Within DFT-PBEsol, Ga4Sb3P (space group P-43m, cubic) is found to have a lattice constant a of 5.945 Å, a density of 5.336 g/cm³ and a mean distance to the nearest neighbour of 2.503 Å. Within r2SCAN+rVV10, tin selenide (space group P63/mmc, hexagonal) is found to have a longitudinal speed of sound in a polycrystal of 3.724 km/s, a transverse speed of sound in a polycrystal of 1.997 km/s and an elastic Debye temperature of 221.3 K. In the lab, SnSe (Pnma) shows a longitudinal speed of sound of 2730 m/s (ultrasonic pulse echo), a transverse speed of sound of 1250 m/s (ultrasonic pulse echo) and a Debye temperature of 142 K (single crystal, 300 K, from elastic constants, from sound velocities along b, ultrasonic pulse-echo). Within MACE-MPA-0 (machine-learned potential), MnFePtNi9 (space group P3m1, trigonal) is found to have a shear modulus (Hill average) of 94.07 GPa, a Young's modulus (Hill average) of 244.9 GPa, an elastic constant C11 of 360.3 GPa, an elastic constant C12 of 145.8 GPa, an elastic constant C13 of 118.7 GPa and an elastic constant C33 of 367.7 GPa. Ti2RuIrO8 (space group Cmm2, orthorhombic) was studied in SevenNet-0 (machine-learned potential), where its formation energy equals -1.94 eV per atom. Li4NbAg3O8 (space group C2/m) (on the lattice of Li4NbCu3O8) was studied in revPBE, where its calculated band gap equals 0.00 eV. Within GFN1-xTB (tight binding), PbSi5C6 (space group P3m1) is found to have a bulk modulus of 184 GPa. SnMoS4 (space group P2/m, monoclinic) was studied in rev-vdW-DF2, where its volume equals 20.6 Å³ per atom. Within PBEsol+D3(BJ), InGa2Sb3 (space group P63mc, hexagonal) (remark: doubtful: it includes the strain energy of another functional's geometry) is found to have a formation energy of 0.01 eV per atom. Within GW (G₀W₀@PBE), YSeH (space group P-6m2, hexagonal) (-1.2% [11-20] uniaxial strain) is found to have a calculated smallest direct gap of 2.924 eV. ReMoS2Se2 (space group P3m1, trigonal) was studied in PBE+D3(BJ), where its density of states within about 0.2 eV of the Fermi level equals 0.478 states/eV per atom. wadsleyite (Mg2SiO4) (space group Imma) (+1% uniaxial strain along [001], other dimensions held) was studied in DFT-PBEsol, where its energy relative to the unstrained cell equals 0.623 meV/atom and its uniaxial stress, positive in tension equals 2.498 GPa. Ge3Si3N8 (space group C2, monoclinic) ((010) plane strained biaxially by -1%) was studied in PET-OMat-S (machine-learned potential), where its energy relative to the unstrained cell equals 2.056 meV/atom and its mean in-plane stress, positive in tension equals -3.120 GPa.